Compound	Space group	System	Method	Calculated VBM–CBM gap [eV]
hexagonal LaScCu4(10-10)	P6/mmm	thickness t = 14.6 Å	HISS	0.00
Fe5CoNi4	-	film with its surfaces parallel to the (110) planes, approximately 8 Å in thickness, {310}-oriented with respect to the parent tetragonal axes	HSE06	0.00
rhombohedral InSbSe2	R-3m	-	r2SCAN+rVV10+SOC	0.00
Sc3Pt2Sn3	P-62m	(10-10) surface, 19.3 Å film	HISS	0.00